Simulation summary

Y$_2$Ni$_{16}$Al in R3m by r2SCAN with spin–orbit coupling => magnetic anisotropy constant 0.48 MJ/m³, magnetic anisotropy energy 0.044 meV per magnetic atom, magnetic anisotropy field 3.8 T, magnetic hardness parameter 2.47, bound on the energy product 20 kJ/m³, spin magnetisation 0.31 T
Zn$_2$TiON$_2$ in Cmc2$_1$ by r²SCAN => electrons per atom (filled shells, Zn 3d) 9.9, band centre from the valence band top (filled shells, Zn 3d) -5.58 eV, electrons per atom (filled shells, Ti 3d) 2.2, band centre from the valence band top (filled shells, Ti 3d) -3.14 eV, electrons per atom (filled shells, O 2p) 5.1, band centre from the valence band top (filled shells, O 2p) -4.35 eV
triclinic RbSnSe₂S in P-1 by r2SCAN+rVV10 => field gradient Vzz (Rb) 2.06 ×10²¹ V/m², field gradient's asymmetry (Rb) 0.12, quadrupole coupling size (Rb) 6.66 MHz, highest NQR line (Rb) 3.34 MHz, field gradient Vzz (Sn) -6.09 ×10²¹ V/m², field gradient's asymmetry (Sn) 0.73
RbAgRe$_2$O$_8$ in C2/m by r²SCAN => mean Bader charge (Rb) 0.92 e, mean Bader charge (Ag) 0.81 e, mean Bader charge (Re) 2.90 e, mean Bader charge (O) -0.94 e
MgTi$_2$Sn in P4/mmm by r²SCAN => sizes of spin moments (with spin-orbit coupling, Ti) 1.13 μB
SrFeCoSi$_2$ in I$\bar{4}$m2 by r²SCAN => resistivity times mean free path along worst axis 25.8 ×10⁻¹⁶ Ω m², spin polarisation of current 48 %
Cd$_4$BeS$_5$ in I$\bar{4}$ by r²SCAN => distance to the next valence band 0.00 eV
Mg$_2$SnS$_4$ in P4$_1$22 by r²SCAN => bulk modulus 68 GPa